Calculated properties

TiV$_{5}$Sb$_{2}$ (space group P$\bar{4}$m2, #115), point defect In$_\text{Sb}$, 1 in 8 / optB88-vdW (remark: doubtful: it includes the strain energy of another functional's geometry) / substitution energy 1.1 eV
Pt$_{5}$Al$_{3}$ (space group Pbam, #55), point defect Ir$_\text{Pt}$ (next to 5 Al and 7 Pt), 1 in 20 / PBEsol / substitution energy 0.4 eV
MnN (space group Fm$\bar{3}$m, #225), point defect Cl$_\text{N}$, 1 in 16 / HSE06 (remark: not the ground state; doubtful: it includes the strain energy of another functional's geometry) / substitution energy 2.1 eV
InGa$_{4}$AlSb$_{6}$ (space group Pm, #6), point defect Sn$_\text{Al}$, 1 in 4 / PBEsol+D3(BJ) (remark: doubtful: it includes the strain energy of another functional's geometry) / substitution energy 0.6 eV